Computed values

We ran HSE06 on interstitial Y in diamond cubic Si (space group Fd-3m) (net spin 0 μB at charge +3 and 1 μB at charge +2) (remark: such values missed their lab check) and found that its emission width at 0 K (electron capture at charge +3) is 0.10 eV and its emission width at 0 K (hole capture at charge +2) is 0.11 eV.
When Pt at the Si position in 4H-carborundum (at a hexagonal (h) Si lattice site, total spin moment 2 μB in the 0 charge state and 3 μB in the -1 charge state) is calculated with r²SCAN (remark: the spin is unsure; such values missed their lab check), the emission width at 0 K (electron capture at charge 0) is 0.36 eV and the emission width at 0 K (hole capture at charge -1) is 0.32 eV.
When Br on O's site in monoclinic HfO2 (space group P21/c) (on the O site with 3 Hf neighbours at a mean 2.08 Å, net spin 0 μB at charge +3 and 1 μB at charge +2) is calculated with HSE06 (remark: it has rearranged away from the named sites; a lower electronic state was found; one charge is never the lowest (negative U); such values missed their lab check), the emission width at 0 K (electron capture at charge +3) is 0.69 eV.
When S on N's site in β-Si3N4 (space group P63/m) (on the N site with 3 Si neighbours at a mean 1.74 Å, net spin 1 μB at charge -2 and 0 μB at charge -3, in a metastable form at charge -2) is calculated with r²SCAN (remark: it has rearranged away from the named sites; one charge is never the lowest (negative U); a lower electronic state was found; such values missed their lab check), the emission width at 0 K (hole capture at charge -3) is 0.46 eV.
We ran r²SCAN on S at the O position in monoclinic zirconium oxide (3-coordinate O site, mean O–Zr bond length 2.09 Å, spin-only moments 1 μB (charge +1) and 0 μB (charge 0)) (remark: it has rearranged away from the named sites; one charge is never the lowest (negative U); such values missed their lab check) and found that its emission width at 0 K (electron capture at charge +1) is 0.57 eV.
When an O interstitial in hexagonal gallium(III) nitride (total spin moment of 1 μB in the -1 charge state and 0 μB in the -2 charge state, with a metastable structure in the -1 charge state) is calculated with r²SCAN (remark: one charge is never the lowest (negative U); such values missed their lab check), the emission width at 0 K (hole capture at charge -2) is 0.33 eV.
When Se at the O position in indium gallium zinc oxide (space group P2/m, monoclinic) (ordered-cation cell, O site, neighbours 2 Ga + 2 Zn, d_avg = 2.03 Å, M = 1 μB (q = +1), M = 0 μB (q = 0), metastable at q = 0) is calculated with DD-r²SCAN (remark: one charge is never the lowest (negative U); such values missed their lab check), the emission width at 0 K (electron capture at charge +1) is 0.44 eV and the emission width at 0 K (hole capture at charge 0) is 0.40 eV.
We ran HISS on a pair made of a H interstitial and C at the O position in alpha-quartz silicon dioxide (total magnetic moment 0 μB for q = +1 and 1 μB for q = 0) (remark: such values missed their lab check) and found that its emission width at 0 K (electron capture at charge +1) is 0.68 eV and its emission width at 0 K (hole capture at charge 0) is 0.66 eV.
We ran HSE06 on Sb at the Al position in sapphire (aluminium oxide) (total magnetic moment 1 μB for q = -1 and 0 μB for q = -2) (remark: such values missed their lab check) and found that its emission width at 0 K (hole capture at charge -2) is 0.68 eV.